| Compound | Symmetry | System | Theory | Remark | Result |
|---|---|---|---|---|---|
| VPt$_7$ (100) surface | I4/mmm, tetragonal | thickness t = 5.8 Å | LDA | - | net magnetic moment μ 0.07 Bohr magnetons per atom |
| V$_2$Se$_3$ | C2/m, monoclinic | - | LDA | - | electronic density of states near the Fermi level (within about 0.4 eV) 0.542 states/eV per atom |
| Cu10Sn3 | P63/m | Ni substituting for Cu (site 1 of 4), 1 in 20 | r²SCAN | doubtful | ΔE$_{sub}$ 0.02 eV |
| ordered In$_{0.2}$Ga$_{0.8}$As | Cm, monoclinic | - | r²SCAN+D3(BJ) | doubtful: it includes the strain energy of another functional's geometry | ΔH$_f$ -0.42 eV/atom |